{"compound": "TaTiGe2Si2", "space_group": "C2, #5", "method": "DFT (PBEsol)", "atomic volume [Å³/atom]": 15}
{"compound": "NbTaAsP", "space_group": "Imm2, #44", "system": "(010) plane strained biaxially by -3.6%", "method": "LAK", "atomic volume [Å³/atom]": 16}
{"compound": "ZrTaSi2", "space_group": "R-3m, #166", "method": "PW91", "atomic volume [Å³/atom]": 18}
{"compound": "AuTi3La2Si4", "space_group": "P-4m2, #115", "method": "SevenNet-0 (machine-learned potential)", "formation enthalpy [eV/atom]": -0.7}
{"compound": "L12 Pd3Fe", "space_group": "Pm-3m", "system": "+2.4% biaxial strain in the (001) plane, other dimensions held", "experiment": "unstrained Pd3Fe (Cu3Au type, Pm-3m): ordered moment = 2.86 μB (for Fe)", "method": "DFT (PBEsol)", "near-Fermi-level density of states (DOS, window half-width ≈ 0.2 eV) [states/eV per atom]": 0.948, "Fermi velocity averaged over the Fermi surface [10⁵ m/s]": 2.897, "spin polarisation of the electronic states near the Fermi level [%]": -48.33, "maximum site-projected spin moment [μ_B]": 3.292, "E(ε) − E(0) [meV per atom]": 19.73, "average of the two in-plane principal stresses (tension taken as positive) [GPa]": 8.993}
{"compound": "Li2H6SeSO10", "space_group": "P1, #1", "method": "PBE0@PBE", "calculated band-gap energy [eV]": 7.0}
{"compound": "Mg5Cd3S8", "space_group": "P222", "method": "DFT (PBE)", "remark": "doubtful: it includes the strain energy of another functional's geometry", "formation enthalpy [eV/atom]": -1.1}
{"compound": "Fe3CrSi4", "space_group": "R3, #146", "method": "PET-OMat-S (machine-learned potential)", "formation enthalpy [eV/atom]": -0.4}